First-principles data

DFT (PBEsol) run on Hf2SnSiO8 [I-4m2, no. 119] (remark: doubtful: the cell and its end members may not have kept one structure) finished: ΔE_mix vs. I41/amd HfSiO4 and I41/amd HfSnO4 = 34.86 meV atom⁻¹